Simulation summary

Within r2SCAN with semicore states, a Zn atom (bonded to 4 O at 1.94 to 2.00 Å) in low-density a-InGaZnO4 model with ρ = 5.24 g·cm⁻³ (quenched, defect-free, sample ID 7) (remark: such values missed their lab check; a learned potential made the glass) is found to have a C_Q (e²qQ/h) of ⁶⁷Zn of -10.5 MHz.